Calculated properties

Formula, System, Theory, Remark, Quadrupole coupling C_Q of ¹⁷O [MHz]
amorphous InGaZnO4, "O atom (bonded to 1 In and 2 Ga; 3.26 Å from the defect) at an O vacancy (charge 0; the missing O was bonded to 2 Ga and 1 Zn; nearest metals Ga at 2.3 Å, Zn at 2.7 Å, Ga at 3.1 Å, Ga at 3.2 Å and Zn at 3.5 Å)", HSE06 on r2SCAN geometries, such values missed their lab check; a learned potential made the glass; includes a lasting rearrangement of the glass, 4.16